DFT results

compound  system  functional  remark  result
reaction Ni(EtCp)* + H* → Ni* + EtCpH* on Al/Ni-terminated NiAl(110)  EtCpH: 1-ethylcyclopentadiene  r²SCAN+rVV10//rev-vdW-DF2  this method puts whole depositions too far uphill  reaction energy with each species adsorbed separately 1.99 eV
reaction Mo((CH3)3CN)2(N(CH3)2)2(NH3)* → Mo((CH3)3CN)2(HN(CH3)2)(N(CH3)2)(NH2)* on Mo/N-terminated β-Mo2N(001)  -  optB88-vdW//rev-vdW-DF2  this method puts whole depositions too far uphill; the program warned about an electronic state  reaction energy with each species adsorbed separately 0.06 eV
the reaction CH2CH* → C2H2* + H* on Al-terminated γ-TiAl(110)  -  RPBE//rev-vdW-DF2  not checked against measurements  reaction energy with each species adsorbed separately -0.41 eV
the reaction CH3N(C)CH* → CH3NC* + CH* on Ru(0001)  -  r²SCAN+rVV10//rev-vdW-DF2  not checked against measurements  reaction energy with each species adsorbed separately -0.79 eV
Si(110), with one H on each top Si atom  etch step (*Si)(*SiH)SiH2 + H(g) → (*Si)SiH3 + *SiH• (H• breaking the Si-Si chain bond; once the site has reacted with 1 H2), 1.25 nm² cell  RPBE//r²SCAN+rVV10  not checked against measurements; other bonds change too  E_rxn (product minus isolated reactants) -0.76 eV
reaction Ru(acac)* + H* → Ru* + Hacac* on Ru/Si-terminated CsCl-type RuSi(110)  Hacac: acetylacetone (enol), acac: acetylacetonate  RPBE//rev-vdW-DF2  this method puts whole depositions too far uphill  reaction energy with each species adsorbed separately 1.53 eV
organosilicate glass (SiCOH) with 25% of its bridges as Si-CH2-Si (Si32C16O48H32 model)  reaction Si-O + HF → Si-F + H-O of one molecule with one Si-O bond, site selected for a low-energy activated complex, Si–O distance 1.62 Å, first shell of 3 O and 1 C for the attacked Si and 2 Si for the leaving O, Si–O–Si = 127°  PBE0-D3(BJ) on r²SCAN+rVV10 geometries  the same calculation in r2SCAN+rVV10 missed its lab check on reaction energies; the glass is a bond-switching model; the attacked bond doesn't fully break  reaction energy ΔE referenced to the isolated molecule and the bare glass, negative if favorable 0.22 eV
Ir(111): cyclo[CCCHCHCHCH]* → cyclo[CCCCHCHCH]* + H*  -  optB88-vdW//rev-vdW-DF2  not checked against measurements  reaction energy with each species adsorbed separately 0.68 eV
conversion of adsorbed CH2CH and adsorbed oxygen into adsorbed C2H2 and adsorbed OH on Rh(211)  -  optB88-vdW//rev-vdW-DF2  not checked against measurements  reaction energy with each species adsorbed separately -0.49 eV
amorphous SiBCN (hydrogen content 8 at.%, cell composition Si28B24N54C8H10)  reaction Si-C + H2 → Si-H + H-C of one molecule with one Si-C bond, one site chosen for a low TS energy: bond length 1.82 Å, Si under attack bound to 3 N and 1 C, departing C bound to 1 B and 2 Si at 106° and 133° from the bond  rev-vdW-DF2 on r²SCAN+rVV10 geometries  the same calculation in r2SCAN+rVV10 missed its lab check on reaction energies; the glass is a bond-switching model; other bonds change too; this glass's gap and easiest reactions may be those of defects; the attacked bond doesn't fully break; counted from a lower form of the glass  reaction energy ΔE referenced to the isolated molecule and the bare glass, negative if favorable 0.33 eV
the reaction W((CH3)3CN)2(N(CH3)2)2* → W(CH3C(CH2)(CH3)N)((CH3)3CN)(N(CH3)2)2* + H* on Si-terminated tetragonal WSi2(112)  -  r²SCAN+rVV10//rev-vdW-DF2  this method puts whole depositions too far uphill  reaction energy with each species adsorbed separately -1.06 eV
methylated a-SiO2 representing SiOCH, with surface densities of 2.8 nm⁻² for Si-CH3 and 1.4 nm⁻² for OH  reaction [C4H12NSi]* + Ru(chd)(CO)3 → [C4H12NSi]Ru(chd)(CO)2* + CO (Ru(chd)(CO)3 = tricarbonyl(1,3-cyclohexadiene)ruthenium) at a full inhibitor layer of bis(dimethylamino)dimethylsilane (bound by SiMe2(NMe2)2 + H* → SiC4H12N* + C2H7N; 0.7 per nm²), A = 1.45 nm² per cell  optB88-vdW//r²SCAN+rVV10  not checked against measurements; one patch of a glass that a learned potential made; the slab may have a lower form  energy of the adsorbed products relative to the separated reactants 0.46 eV; reaction energy including product desorption, relative to the separated reactants 0.64 eV
W(110) with 3.5 Cl per nm² on its terrace  etch step *WCl4 + *Cl → WCl5(g) (the W is an adatom, and takes Cl from the terrace), 1.13 nm² cell  r²SCAN+rVV10  not checked against measurements; the open-shell product is less sure  E_rxn to the isolated products 6.87 eV; energy change on desorption of the gaseous product 6.01 eV; desorption energy of the gaseous product from its lowest adsorbed form found 6.06 eV
SiCl3* → SiCl2* + Cl* on Cu(111)  -  rev-vdW-DF2  not checked against measurements  reaction energy with each species adsorbed separately -0.06 eV
Mo(110): cyclo[C(CH2)CHCHCHCHCH]* → cyclo[C(CH)CHCHCHCHCH]* + H*  -  RPBE//rev-vdW-DF2  not checked against measurements  reaction energy with each species adsorbed separately -0.05 eV
clean TiN (100) facet  reaction HfCpCl3 → C5H4Cl3Hf* + H* (by C-H scission, with the H going to the surface's N; HfCpCl3 = trichloro(cyclopentadienyl)hafnium), A = 1.16 nm² per cell  optB88-vdW//r²SCAN+rVV10  not checked against measurements  energy of the adsorbed products relative to the separated reactants -1.40 eV